ωB97M-V/SMD//B3LYP-D4 with no outer waters run on [Cr(C2H8N2)(OH)(H2O)3]2+ (solvent: water), octahedral, quartet, ligand bound by 2 amine N; ligand, in any protonation state: ethylenediamine finished: IAO partial charge of Cr = 1.50 e, intrinsic atomic orbital charge on the ethylenediamine ligand = 0.55 e, mean IAO charge of the aqua ligands = 0.17 e, partial charge on the hydroxide ligand from intrinsic atomic orbital analysis = -0.56 e, most positive H atomic charge (IAO) = 0.445 e, spin population at the Cr center = 2.97